DFT results

an O vacancy with added H near the interface of SiO2 on Si(001) (model 2) (at a depth of 0.8 Å in the Si from interface 1) was studied in HSE06 hybrid DFT (remark: one site in one model; not checked against measurements), where its H binding energy for a Fermi level at the top of the Si valence band, measured from interstitial H lying 7.0 Å into the Si (positive means bound) equals 0.70 eV.